- Ru monomer at an A step (square microfacet) on Ru(0001), with Ni at every third edge site: PBEsol (remark: the same calculation in r2SCAN+rVV10 missed its lab check on metal adatoms; functionals disagree on its spin; the added element's arrangement is assumed) adsorption energy of the adatom attached to the step from the lower terrace, free-atom reference (negative = bound) -7.362 eV
- a-GaZnO (Ga:Zn = 1:1), O atom (bonded to 1 Ga and 2 Zn; 2.60 Å from the defect) at interstitial H (charge -1; as a hydroxyl; nearest metals Zn at 2.2 Å, Zn at 2.5 Å, Ga at 2.7 Å, Ga at 2.8 Å and Ga at 3.0 Å): HSE06 on r2SCAN geometries (remark: such values missed their lab check; a learned potential made the glass; metals trap two of the electrons) nuclear quadrupole coupling constant C_Q of ¹⁷O 4.26 MHz